Simulation summary

* Mo((CH3)3CN)2Cl2 adsorbed on Mo(110) precovered with 24.0 B per nm², lateral cell area: 1.75 nm²: rev-vdW-DF2 (remark: an adsorbed state may be short-lived; the search may have missed a lower arrangement of the layer) net Bader charge on the adsorbate -2.90 e, work function change on adsorption -0.87 eV, highest harmonic wavenumber of the adsorbate 3097 cm-1
* Ge•(O₂Ge) dangling bond near the Ge(001)/GeO₂ boundary in interface model 2, 1.1 Å into the amorphous GeO2 from interface 1, total charge 0, reaction: Ge-H + H2O → Ge-OH + H2: DFT-r2SCAN (remark: one path at one site in one model; an end point may not be fully relaxed; not checked against measurements) energy of the initial state relative to the neutral passivated site alone and H2O in the gas -0.18 eV, energy of the transition state relative to the neutral passivated site alone and H2O in the gas 1.43 eV, energy of the final state relative to the neutral passivated site alone and H2O in the gas 0.15 eV
* α-quartz SiO2(10-10) with 7.6 vicinal silanols per nm², after adsorbing 4.6 HF per nm², A = 1.31 nm² per surface cell: r2SCAN+rVV10 (remark: from a provisional projection) mean F-Si ICOHP (added F bonded to 1 Si) -9.00 eV, mean F-Si bond order ICOBI (added F bonded to 1 Si) 0.66
* H-precovered Al₀.₂₅Ga₀.₇₅N(0001), reaction site excepted, reaction Mg(C5H5)2(g) + NH2* → NH(MgC5H5)* + C5H6(g) (exchange with a surface group; the two bonds swap partners) at a surface Ga atom, 3/4 ML H, with an H-terminated Ga neighbour, 1.04 nm² supercell: ωB97M-V//r2SCAN+rVV10 (remark: not checked against measurements; a higher saddle may lie on the way; one random arrangement of the alloy; the saddle covers only a later part of the step; the saddle covers only part of the step; the surface rearranged as it relaxed) reverse barrier (from the adsorbed products) 0.75 eV
* gas-phase dissociative ionization e⁻ + MoO2H(iPr-amd) → MoO2(iPr-amd)⁺ + H + 2 e⁻, iPr-amd: N,N'-diisopropylacetamidinato: PBE0-D3(BJ)//ωB97X-D3(BJ) (remark: not checked against measurements) thermochemical threshold energy at 0 K 9.36 eV
* 4H-silicon carbide (P6₃mc, no. 186), B substituting for Si adjacent to a C-on-Si antisite defect (B_Si–C_Si), 4H polytype, charge 0, spin 1/2, on the quasi-cubic site of Si and the quasi-cubic site of Si, about C1 symmetry, nucleus: B with 3 C at 1.64 Å, part of the defect, 2.64 Å from the atom with the most spin: PBEsol on HSE06 geometries isotropic ¹¹B hyperfine coupling a 6.34 MHz, axial ¹¹B hyperfine coupling b (A∥ = a + 2b) 1.39 MHz, quadrupole coupling eQVzz/h of ¹¹B 3.68 MHz, net spin on the atom (in its Voronoi cell) 0.024 electrons
* a-In-Zn-O (cation ratio In:Zn = 5:1), O atom (neighbours In at 2.12 Å (which has 6 O), In at 2.19 Å (5 O), In at 2.23 Å (6 O), In at 2.23 Å (5 O); 2.9 Å from the defect) at an O vacancy holding one H (charge +1; as H on metal; the missing O was bonded to 3 In; nearest metals In at 2.0 Å, In at 2.0 Å, In at 2.2 Å, Zn at 3.3 Å and In at 3.6 Å): LAK on r2SCAN geometries (remark: such values missed their lab check; a learned potential made the glass) quadrupole coupling C_Q of ¹⁷O -2.50 MHz, field-gradient asymmetry η 0.46
* ZB indium phosphide, C substituting for P adjacent to a P-on-In antisite defect (C_P–P_In), charge 0, spin 1/2, about Cs symmetry, nucleus: P with 1 C at 1.79 Å and 2 P at 2.37 to 2.38 Å, part of the defect, 2.6 Å from the atom with the most spin: r2SCAN on HSE06 geometries net spin on the atom (in its Voronoi cell) 0.167 electrons
* 2H-aluminum nitride, Sc substituting for Al adjacent to Si substituting for Al (Sc_Al–Si_Al), charge 0, spin 1/2, about C1 symmetry, nucleus: Al with 4 N at 1.90 to 1.94 Å, 2.94 Å from the atom with the most spin: PBEsol on HSE06 geometries quadrupole coupling eQVzz/h of ²⁷Al -2.79 MHz, net spin on the atom (in its Voronoi cell) 0.130 electrons
* bare Cu(111) surface, C atom (bonded to 3 H and C; one of 2 alike) of intact adsorbed iPrOH, at a coverage of 1.14/nm²: r2SCAN ΔSCF on r2SCAN+rVV10 geometries (remark: not checked against measurements; the hole is probably overscreened in this small cell) core-level C 1s binding-energy shift (relative to C bonded to 3 H and C in gaseous iPrOH, a mean over 2 such atoms, after adding the adsorbate-free surface's work function) -0.92 eV, final-state (screening) part of the C 1s shift (relative to C bonded to 3 H and C in gaseous iPrOH, a mean over 2 such atoms, after adding the adsorbate-free surface's work function) -1.96 eV
* zinc-blende aluminum arsenide, H interstitial defect (Hᵢ), net magnetization 0 μB (q = +1), 1 μB (q = 0): HISS (remark: one charge is never the lowest (negative U); one vibration describes it poorly; from an extrapolated curve; such values missed their lab check) Huang Rhys factor (charge 0, from the geometry of charge +1) 29
* tantalum nitride (Fm-3m, no. 225), free-standing 2.2 nm thick (100) film, 10-layer slab at 300 K, current in the [001] direction: DFT-r2SCAN (remark: not checked against measurements) ballistic conductance per width 25.5 G₀/nm, ballistic conductance per cross-sectional area 0.898 ×10¹⁵ S/m², ratio to the bulk's ballistic conductance per area 0.604, ratio to the bulk's conductivity (at the same constant relaxation time) 0.444
* MgO (Fm-3m), Ti on Mg's site, charge +1, spin 1/2, about D4h symmetry, nucleus: O with 1 Ti at 2.09 Å and 5 Mg at 2.12 to 2.14 Å, 2.09 Å from the atom with the most spin, mean of 4 alike: DFT-HSE06 principal ¹⁷O hyperfine value (smallest in size) 4.65 MHz, principal ¹⁷O hyperfine value (middle in size) 5.21 MHz, principal ¹⁷O hyperfine value (largest in size) -7.13 MHz, core-polarization part of the isotropic ¹⁷O hyperfine coupling 1.92 MHz
* In/Gd co-substituted wurtzite AlN with cation-site fractions of 16.7% In and 16.7% Gd, unstressed, one Al₃₂In₈Gd₈N₄₈ SQS, uniform polarity inversion across the flat-layer hexagonal state: DFT-r2SCAN (remark: the same calculation in r2SCAN+rVV10 missed its lab check; real films switch at far lower fields) intrinsic coercive field from the path's steepest slope (forward) 30.4 MV/cm, intrinsic coercive field from the path's steepest slope (backward) 31.3 MV/cm
* hafnium oxide (P4₂/nmc, no. 137), cleavage on the (100) plane, tetragonal structure, cut between atomic planes 1.79 Å apart, mixed Hf–O termination on both sides: DFT-r2SCAN traction (at a rigid opening of 1.4 Å) 16.5 GPa, traction (at a rigid opening of 1.9 Å) 8.60 GPa, traction (at a rigid opening of 2.6 Å) 3.30 GPa, traction (at a rigid opening of 3.6 Å) 0.84 GPa
* antipolar orthorhombic (Pbca) HfO₂ doped with 6.25 cat.% Gd, charge-compensated by oxygen vacancies on 1.56% of the O sites, in-plane cell vectors of the polar phase's (001) plane scaled by 0% biaxial strain, own orientation of lowest energy, one special quasi-random Hf₃₀Gd₂O₆₃ cell: HSE06 on r2SCAN+rVV10 geometries (remark: not checked against measurements) energy relative to the polar Pca21 film -11.6 meV per formula unit
* a-In-Zn-O (cation ratio In:Zn = 1:5), O atom (bonded to 1 In and 3 Zn; 3.41 Å from the defect) at an O vacancy holding one H (charge +1; as H on metal; the missing O was bonded to 1 In and 3 Zn; nearest metals Zn at 2.1 Å, Zn at 2.2 Å, Zn at 2.4 Å, In at 2.4 Å and Zn at 3.1 Å): HSE06 on r2SCAN geometries (remark: such values missed their lab check; a learned potential made the glass) quadrupole coupling C_Q of ¹⁷O 3.16 MHz
* single magnesium adatom at an A-type step, with its square microfacet, on Rh(111): r2SCAN+rVV10 (remark: the slab's magnetism may be an artefact) energy at the step's foot relative to the terrace -0.900 eV
* second TS of Zr-O bond breaking in the Zr-silicate model cluster ZrF₃-OSi(OH)₃ by HCl in aqueous solution, 3 further explicit waters, etchant at 1 mol/L, its parts already together, a path on which the metal first binds the new group; at this point: H transfer: B3LYP-D4/C-PCM Zr-O distance (bond to the leaving group) 2.181 Å, magnitude of the imaginary frequency 437 cm-1
* the reaction Cu(P(CH3)3)(acac)* → Cu(acac)* + P(CH3)3* on Al-terminated θ-CuAl2(001) precovered with 2.7 CH3CH(CH2)CH3 per nm², 1.83 nm² cell, acac: acetylacetonate: rev-vdW-DF2 (remark: this method missed its lab check on clean surfaces' barriers; the saddle has no imaginary mode on a rigid slab; the surface itself rearranges; the search may have missed a lower arrangement of the layer; the clean surface's value is doubtful; further bonds break past the saddle) energy of the transition state less that on the clean surface, both relative to the gas 0.32 eV
* SiO₂ on polar GaN surfaces, O atom (bonded to 1 Si at 1.59 Å and 1 Ga at 1.80 Å with an angle of 126°; 4.1 Å from the defect's centre; 0.9 Å into the amorphous SiO2 from the interface at the Ga face (0001) of GaN) at an N vacancy with added O (charge 0; spin moment 1 μB; 1.4 Å into the GaN from the interface at the Ga face (0001) of GaN) in a stack: r2SCAN ΔSCF on HSE06 geometries (remark: atoms' shifts narrowly missed their lab check; one small model of the interface; the mean of any spin-split line) core-level O 1s binding-energy shift (relative to the same atom without the defect) -0.87 eV
* AlH(CH₃)₂* → AlH(CH₃)* + CH₃* on acac-precovered (2.4 nm⁻²) Al/Ni-terminated NiAl(110), 1.64 nm² cell, acac: acetylacetonate: RPBE//rev-vdW-DF2 (remark: the clean surface's cell may differ in width) energy of the transition state less that on the clean surface, both relative to the gas 0.70 eV
* sublimation 1/2 Ag2(thd)2(PEt3)2(s) → AgC17H34O2P(g), molecular crystal, space group P-1, Z = 2 in the primitive cell: rev-vdW-DF2 (remark: this method missed its lab check on differences between like compounds; this functional's sublimation energies depend on the pseudopotentials) sublimation enthalpy at 298 K 147.1 kJ/mol
* clean TiN(100) surface, etch step O3(g) → O (on 1 Ti) + O2 (on 2 Ti) (O3 breaking its O-O bond), A = 1.16 nm² per surface cell: rev-vdW-DF2//r2SCAN+rVV10 (remark: not checked against measurements) activation barrier (from the adsorbed state) 0.00 eV, transition-state energy (relative to the separated reactants) -4.35 eV, reverse barrier 2.77 eV